Simulation summary

compound; symmetry; theory; result
SrMgPH; No. 166; r²SCAN; formation energy per atom -1.0 eV per atom
Ca2Cu3O5; No. 71; r²SCAN; "antiferromagnetic transition temperature 168 K; mean-field ordering temperature 432 K; asymptotic Curie temperature -261 K; magnon bandwidth 485 meV; maximum magnon propagation speed 170 km/s; velocity of the slowest spin waves 16 km/s"
MnGa2Se4; No. 111; r2SCAN+rVV10; "K/G 2.07; speed of longitudinal sound waves 3.92 km/s; speed of sound (transverse waves) 2.13 km/s; average speed of sound 2.37 km/s; ΘD 243 K; minimum lattice thermal conductivity 0.54 W/mK"
RbSrPu2I8; P2/m; r2SCAN+U; occupied I 5p band center relative to the Fermi level -3.39 eV
Ca5Rh2Au2; No. 64; r²SCAN; "unscreened Drude plasma energy 2.18 eV; minimum unscreened plasma energy over polarizations 2.01 eV; first (lowest) plasmon energy 9.48 eV; plasmonic quality factor −ε1/ε2 at 633 nm 0.18; solar absorptance of an opaque sample 45 %; visible light transmission (VLT) through a 10 nm film 36 %"
ScRu2; P63/mmc; r²SCAN; "⟨V_Bader⟩(Sc) 10.7 Å3; ⟨V_Bader⟩(Ru) 18.8 Å3"
Bi4HgSeS6; C2/m; r2SCAN+rVV10; "hole effective mass along [010] 0.31 m0; hole effective mass along [100] 0.44 m0; out-of-plane hole effective mass (⊥ ab) 3.0 m0"
FeMoO4F; No. 129; r2SCAN+U; "density of states effective mass for electrons 11 m0; effective density of states for electrons at T = 300 K 8.9e+20 cm^-3; separation between the lowest conduction band and the next one of the same spin 0.13 eV; effective mass of a hole (m*h) 2.0 m0; m*_DOS,h 2.0 m0; valence band effective density of states Nv at 300 K 7.2e+19 cm^-3"
PuI2Cl; No. 71; r2SCAN+rVV10; "on-site magnetic moment m_Pu 4.75 Bohr magnetons; on-site magnetic moment m_I -0.05 Bohr magnetons"
Rb2PbNiBr6; No. 225; r2SCAN+U+rVV10; separation of the two highest valence bands in the VBM spin channel 0.41 eV
NiMn2Ti3(PO4)6; No. 146; r2SCAN+U; "ab-plane hole mass 26 m0; c-axis hole effective mass 5.0 m0"
Y4NiRh2; No. 166; r²SCAN; "imaginary part of the dielectric constant due to interband transitions at 3 eV 10; imaginary part of the dielectric constant due to interband transitions at 5 eV 9.5"